formula & case & functional & remark & calculated gap between the filled and empty levels at Γ (in a periodic sheet of 71 atoms) [eV] \\
\hline
one O atom on free-standing monolayer h-BN with a single B vacancy whose 3 rim atoms are replaced by O & at the transition state for passing through & HSE06-D3(BJ) on r2SCAN+rVV10 geometries & bonds of the sheet break open; changing places with one of the sheet's atoms may be far easier & 5.44 \\